Calculated properties

With r²SCAN, we obtain for In1 Ni2 Pa2 (space group P4/mbm) a Fermi velocity of 3.11 10⁵ m/s.

With r²SCAN, we obtain for Hf3 Pd1 (space group Cmcm) a Fermi velocity of 2.30 10⁵ m/s.

Calculations on Ni3 Ti1 (space group P6<sub>3</sub>/mmc) with r²SCAN yield a Fermi velocity of 2.51 10⁵ m/s.